{"formula": "PbHfO3/Sr0.5Pb0.5HfO3 on CaZrO3(001)", "xc": "a dielectric-dependent hybrid + spin-orbit coupling", "remark": "this method failed a lab check: barrier for electrons", "CBO (second layer relative to the first layer) [eV]": 0.763}
{"formula": "Cd0.4375Mg0.5625Se0.3125Te0.6875/Cd0.4375Mg0.5625Se0.625Te0.375, strained to Zn0.625Cd0.375Te (001)", "xc": "HSE06 + spin-orbit coupling", "CBO (second layer relative to the first layer) [eV]": -0.148, "VBO (first layer relative to the second layer) [eV]": 0.200, "calculated energy gap of the first layer [eV]": 1.98, "calculated energy gap of the second layer [eV]": 2.03}
{"formula": "In0.125Ga0.875As/Al0.75Ga0.25As, strained to GaAs (001)", "xc": "HSE06 + spin-orbit coupling", "CBO (second layer relative to the first layer) [eV]": 0.386, "VBO (first layer relative to the second layer) [eV]": 0.485, "calculated energy gap of the first layer [eV]": 1.09, "calculated energy gap of the second layer [eV]": 1.96}
{"formula": "In0.6875Al0.3125As0.6875P0.3125/In0.625Ga0.375P on InP(110)", "xc": "HSE06 + spin-orbit coupling", "CBO (second layer relative to the first layer) [eV]": -0.166, "VBO (first layer relative to the second layer) [eV]": 0.0623, "calculated energy gap of the first layer [eV]": 1.31, "calculated energy gap of the second layer [eV]": 1.20}
{"formula": "In0.25Al0.1875Ga0.5625As/In0.1875Al0.375Ga0.4375As0.75Sb0.25, strained to GaAs (001)", "xc": "HSE06 + spin-orbit coupling", "CBO (second layer relative to the first layer) [eV]": 0.265, "VBO (first layer relative to the second layer) [eV]": -0.296, "calculated energy gap of the first layer [eV]": 1.26, "calculated energy gap of the second layer [eV]": 1.23}
{"formula": "Al0.75Ga0.25N/Al0.5625Ga0.4375N, strained to Al0.75Ga0.25N (0001)", "xc": "HSE06 + spin-orbit coupling", "CBO (second layer relative to the first layer) [eV]": -0.275, "calculated energy gap of the first layer [eV]": 4.92, "calculated energy gap of the second layer [eV]": 4.50}
{"formula": "InAs/InAs0.625P0.375, strained to InAs (001)", "xc": "HSE06 + spin-orbit coupling", "CBO (second layer relative to the first layer) [eV]": 0.167, "VBO (first layer relative to the second layer) [eV]": 0.0908, "calculated energy gap of the first layer [eV]": 0.300, "calculated energy gap of the second layer [eV]": 0.558}
{"formula": "Si0.625Ge0.375/Si, strained to Si (001)", "xc": "HSE06 + spin-orbit coupling", "CBO (second layer relative to the first layer) [eV]": -0.125, "VBO (first layer relative to the second layer) [eV]": 0.392, "calculated energy gap of the first layer [eV]": 0.856, "calculated energy gap of the second layer [eV]": 1.12}